Computed values

Sr3Ga2Al2 (space group C2/m), substitutional Cd on the Al site (Cd_Al), 1 out of 8 | r2SCAN | substitution energy 0.22 eV